Computed values

| Compound | Symmetry | Case | Functional | Remark | Surface energy [J/m²] |
|---|---|---|---|---|---|
| tin monoarsenide (SnAs) | I4mm, #107 | (100) slab, 7.9 Å thick | WC | doubtful: it includes the strain energy of another functional's geometry | 0.64 |
| scandium zirconium oxide (Sc₆Zr₂O) | C2/m, #12 | (100) slab, 5.8 Å thick | HSE06 | doubtful: it includes the strain energy of another functional's geometry | 1.40 |
| intermetallic YTi₂Ru₃(110) slab | P4/mmm, #123 | 4.4 Å thick | r²SCAN | - | 2.05 |
| intermetallic BaCu₂Al(10-10) slab | R-3m, #166 | 3.7 Å thick | HSE06 | doubtful: it includes the strain energy of another functional's geometry | 0.99 |
| CsLiTiF6 | P312 | (11-20) surface, 10.6 Å film | MS-B86bl | doubtful: it includes the strain energy of another functional's geometry | 0.37 |
| PuRu | Pm-3m | (110) surface, 11.7 Å film | GGA-PBEsol | doubtful | 1.35 |
| Mn5Co6Si | Immm | (001) surface, 11.9 Å film | GGA-PBEsol | - | 2.92 |
| potassium lithium scandium chloride (K₂LiScCl₆) | I4/m, #87 | (100) slab, 13.8 Å thick | GGA-PBEsol | - | 0.29 |
| intermetallic TaIr(101) slab | I4₁/amd, #141 | 10.6 Å thick | HSE06 | doubtful: it includes the strain energy of another functional's geometry | 3.35 |
| InGaAl3Sb5 | Imm2 | (010) surface, 6.6 Å film | mBEEF | doubtful: it includes the strain energy of another functional's geometry | 0.62 |
| cesium mercury phosphide (Cs₄HgP₂) | R-3m, #166 | (11-20) slab, 15.3 Å thick | GGA-PBEsol | - | 0.23 |
| Zr₄Sn₂CN(11-20) slab | P-3m1, #164 | 6.6 Å thick | r2SCAN+rVV10+SOC | doubtful: it includes the strain energy of another functional's geometry | 2.01 |
| intermetallic Ba₂Au₅Ga(100) slab | I4mm, #107 | 9.8 Å thick | GGA-PBEsol | - | 0.73 |
| copper indium disulfide (CuInS₂) | Pnma, #62 | (100) slab, 6.4 Å thick | r2SCAN+SOC | doubtful: it includes the strain energy of another functional's geometry | 0.36 |
| intermetallic NbZnGa(100) slab | P4/nmm, #129 | 3.7 Å thick | HSE06 | doubtful: it includes the strain energy of another functional's geometry | 1.84 |
| CuIn2PSe2 | I-4m2 | (100) surface, 8.2 Å film | r2SCAN+SOC | - | 0.54 |
| intermetallic MoCr₄(100) slab | I4/m, #87 | 16.1 Å thick | LDA | doubtful: it includes the strain energy of another functional's geometry | 3.55 |
| intermetallic Mg₃YZn₃(0001) slab | P6₃/m, #176 | 9.1 Å thick | HSE06 | doubtful: it includes the strain energy of another functional's geometry | 0.90 |
| Ti3Rh2Pt2 | C2/m | (001) surface, 6.3 Å film | PET-OMat-S (machine-learned potential) | - | 1.86 |
| Sc2HfZn6 | P6/mmm | (10-10) surface, 6.4 Å film | HISS | doubtful: it includes the strain energy of another functional's geometry | 1.61 |
| intermetallic YSc₂Al₆(10-10) slab | P6/mmm, #191 | 20.1 Å thick | r²SCAN | - | 1.34 |
| Pt2Ni | I4/mmm | (001) surface, 16.5 Å film | HSE06 | doubtful: it includes the strain energy of another functional's geometry | 1.73 |
| strontium palladium copper arsenide (Sr₂PdCuAs₂) | P-6m2, #187 | (11-20) slab, 6.3 Å thick | GGA-PBEsol | - | 1.08 |
| Y₂CS(11-20) slab | P6₃/mmc, #194 | 9.2 Å thick | SevenNet-0 (machine-learned potential) | - | 1.38 |